## monoclinic ThTb6Se8 (space group #12)
DFT-r2SCAN results
density: 7.83 g/cm³
energy above competing phases: 13 meV/atom
states at Fermi level: 0.46 per eV per atom

## orthorhombic Nd2Sr2O5 (space group #63)
DFT-r2SCAN results
density: 5.95 g/cm³

## monoclinic InPt2Cs2 (space group #12)
r2SCAN+rVV10 results
density: 5.78 g/cm³
cohesive energy: 3.48 eV/atom

## wolframite-type MoMnO4
r2SCAN+U results
density: 5.20 g/cm³
energy above competing phases: -78 meV/atom
lab value: MoMnO4 (α, C2/m): density 4.05 g/cm³ (297 K, pycnometry)

## tetragonal PaHoO4 (space group #123)
DFT-r2SCAN results
density: 10.01 g/cm³

## Ba2Ir9Al9 (space group P4/nmm)
r2SCAN+rVV10 results
density: 10.65 g/cm³
energy above competing phases: 21 meV/atom
cohesive energy: 6.22 eV/atom
states at Fermi level: 0.22 per eV per atom

## triclinic La3Y3O14N2 (space group #2)
DFT-r2SCAN results
density: 4.60 g/cm³
energy above competing phases: 87 meV/atom
cohesive energy: 5.99 eV/atom

## chalcopyrite SnZnAs2
DFT-r2SCAN results
density: 5.48 g/cm³
energy above competing phases: -93 meV/atom
cohesive energy: 2.86 eV/atom
lab value: density 5.53 g/cm³ (chalcopyrite, pycnometric)

## monoclinic Al2Cu2TeS3 (space group #5)
DFT-r2SCAN results
density: 4.14 g/cm³
energy above competing phases: 46 meV/atom
cohesive energy: 4.05 eV/atom

## tetragonal Be24C9N4 (space group #139)
DFT-r2SCAN results
density: 2.33 g/cm³
energy above competing phases: 36 meV/atom
cohesive energy: 5.32 eV/atom

## orthorhombic CoScGe (space group #62)
DFT-HSE06 results
density: 5.97 g/cm³
energy above competing phases: 52 meV/atom

## tetragonal CuPd2Er5 (space group #140)
DFT-r2SCAN results
density: 9.81 g/cm³
states at Fermi level: 0.958 per eV per atom